{"compound": "amorphous InGaZnO4 surface at a coverage of 6.9 OH per nm²", "system": "surface O atom (bonded to Ga, and to Hf of the adsorbate; 0.5 Å below the adsorbate-free surface's top heavy atom) beside the adsorbed product of the step O-Hf(NMe2)3* + H2O → O-Hf(NMe2)2(OH)* + HNMe2 (earlier: Hf(NMe2)4 binds at O-H and loses NMe2 as HNMe2), coverage 0.86 per nm²", "method": "PBEsol ΔSCF on r2SCAN+rVV10 geometries", "remark": "its lab check passed, but had no case like this; one small patch, and a learned potential made the glass; the surface is metastable, as it has a lower form; the product may have lower forms", "E_B(O 1s) (adsorbate-free surface E_vac = 0, calibrated to one experimental line) [eV]": 535.16, "O 1s chemical shift referenced to the substrate's own O 1s line [eV]": 0.51}
{"compound": "hydroxylated monoclinic HfO2 (-111) facet with 2.3 terminal OH and 2.3 μ-OH groups per nm²", "system": "surface O atom (bonded to 3 Hf, and to Co of the adsorbate; 1.3 Å below the adsorbate-free surface's top heavy atom) beside the adsorbed product of the step O-H* + CoCp2 → O-Co(C5H5)* + CpH, coverage 0.76 per nm²", "method": "r2SCAN ΔSCF on r2SCAN+rVV10 geometries", "remark": "its lab check passed, but had no case like this; the product may have lower forms; less sure, as electrons probably drifted into a level that the hole pulls down", "E_B(O 1s) (adsorbate-free surface E_vac = 0, calibrated to one experimental line) [eV]": 535.22, "O 1s chemical shift referenced to the substrate's own O 1s line [eV]": 0.01, "O 1s core-level shift from the substrate line (final-state part only) [eV]": -0.10}
{"compound": "(101)-oriented α-cristobalite SiO2 with a single-silanol surface concentration of 4.9 × 10¹⁴ cm⁻²", "system": "surface O atom (bonded to Si, and to Si of the adsorbate; 0.3 Å below the adsorbate-free surface's top heavy atom) beside the adsorbed product of the step O-SiMe2Cl* + O3 → O-SiMeCl(OOOMe)* (earlier: SiMe2Cl2 binds at O-H and loses Cl as HCl), coverage 0.61 per nm²", "method": "HSE06 ΔSCF on r2SCAN+rVV10 geometries", "remark": "its lab check passed, but had no case like this; the product may have lower forms", "E_B(O 1s) (adsorbate-free surface E_vac = 0, calibrated to one experimental line) [eV]": 537.96, "O 1s chemical shift referenced to the substrate's own O 1s line [eV]": 0.01}
{"compound": "adsorbate-free Mo (110) facet", "system": "O atom (bonded to C, and to Mo of the surface; one of 2 alike) of intact adsorbed dicobalt hexacarbonyl tert-butylacetylene, coverage 0.65 per nm²", "method": "r2SCAN ΔSCF on r2SCAN+rVV10 geometries", "remark": "its lab check passed, but had no case like this; partly dissociated, with a bond stretched by over 18%", "binding energy of the O 1s photoemission line (zero at the Fermi level, calibrated using one measured line) [eV]": 530.71}
{"compound": "hydroxylated monoclinic ZrO2(-111), with 4.5 bridging OH per nm²", "system": "surface O atom (bonded to Zr, and to Hf of the adsorbate; accepting an H bond from O; 0.4 Å above the adsorbate-free surface's top heavy atom) beside the adsorbed product of the step O-Hf(NEtMe)3* + H2O → O-Hf(NEtMe)2(OH)* + HNEtMe (earlier: Hf(NEtMe)4 binds at O-H and loses NEtMe as HNEtMe), coverage 0.75 per nm²", "method": "PBEsol ΔSCF on r2SCAN+rVV10 geometries", "remark": "its lab check passed, but had no case like this; the product may have lower forms", "E_B(O 1s) (adsorbate-free surface E_vac = 0, calibrated to one experimental line) [eV]": 534.70, "O 1s chemical shift referenced to the substrate's own O 1s line [eV]": -0.13}
{"compound": "TiO2(001) (anatase, hydroxylated, terminal OH at 4.7 nm⁻²)", "system": "O atom (in C3H8O2Ti; bonded to H and Ti; accepting an H bond from O, donating an H bond to O) of the adsorbed product of the step (O)2Ti(OiPr)2* + H2O → (O)2Ti(OH)(OiPr)* + iPrOH (earlier: Ti(OiPr)4 binds at O-H and loses OiPr as iPrOH, then the grafted group loses OiPr as iPrOH to another O-H), coverage 0.78 per nm²", "method": "HSE06 ΔSCF on r2SCAN+rVV10 geometries", "remark": "its lab check passed, but had no case like this; the real surface's full reconstruction is left out; the product may have lower forms", "E_B(O 1s) (adsorbate-free surface E_vac = 0, calibrated to one experimental line) [eV]": 536.59, "O 1s chemical shift referenced to the substrate's own O 1s line [eV]": 0.83}
{"compound": "hydroxyl-covered wurtzite-type ZnO(0001) bearing 5.6 bridge-bonded OH groups per square nanometer", "system": "surface O atom (bonded to 2 Zn, and to Ga of the adsorbate; 0.2 Å above the adsorbate-free surface's top heavy atom) beside the adsorbed product of the step O-H* + GaCl3 → O-GaCl2* + HCl, coverage 0.92 per nm²", "method": "r2SCAN ΔSCF on r2SCAN+rVV10 geometries", "remark": "its lab check passed, but had no case like this; the slab has an unscreened polarization field; the slab's own field lowers the top's lines by roughly 0.2 eV against the substrate's; the product may have lower forms", "E_B(O 1s) (adsorbate-free surface E_vac = 0, calibrated to one experimental line) [eV]": 532.81, "O 1s chemical shift referenced to the substrate's own O 1s line [eV]": -0.46, "initial-state contribution to the substrate-referenced oxygen 1s binding-energy shift [eV]": -0.66}
{"compound": "bare hexagonal La2O3(0001) surface", "system": "surface O atom (bonded to H and 3 La; donating an H bond to O; 0.4 Å above the adsorbate-free surface's top heavy atom) beside reacted HCOOH (split into CHO2 (on La) and H (on O)), coverage 0.83 per nm²", "method": "r2SCAN ΔSCF on r2SCAN+rVV10 geometries", "remark": "its lab check passed, but had no case like this; other products may be lower; a little less sure, as it converged slowly", "E_B(O 1s) (adsorbate-free surface E_vac = 0, calibrated to one experimental line) [eV]": 535.79}